DFT results

| crystal | case | functional | remark | result |
|---|---|---|---|---|
| N on O's site near the interface of amorphous SiO2 on amorphous InGaZnO4 | 5.5 Å into the amorphous SiO2 from interface 1, at a site bonded to 2 Si, Fermi level at the VBM of amorphous InGaZnO4, against N2 molecules and O2 molecules | HISS | one site in one model; not checked against measurements | E_f (q = +1) 4.19 eV; E_f (q = 0) 5.48 eV; E_f (q = -1) 9.00 eV |
| N* on Ru(0001) with 9.8 pre-adsorbed CO* per nm² | 1.02 nm² of surface per periodic cell | rev-vdW-DF2 | this method missed its lab check on clean surfaces | formation energy relative to NH3(g) and H2(g) 0.21 eV; coverage-induced change in adsorption energy from the clean surface (positive if weaker) 0.58 eV |
| CHOH/Ir(111) with 3.1 acac nm⁻² preadsorbed | 1.61 nm² cell, acac: acetylacetonate | optB88-vdW//rev-vdW-DF2 | the same calculation in rev-vdW-DF2 missed its lab check on clean surfaces; the layer rearranges into a lower form than its reference; the layer has a lower arrangement that the search missed; the search may have missed a lower arrangement of the layer | ΔE_form with CH4, H2O and H2 gases as the energy reference 1.83 eV |
| NH2 adsorbate on the Rh(211) slab with a pre-existing adlayer of 1.7 Cp rings/nm² | 1.78 nm² of surface per periodic cell | rev-vdW-DF2 | this method missed its lab check on clean surfaces; the search may have missed a lower arrangement of the layer | formation energy relative to NH3(g) and H2(g) -0.91 eV |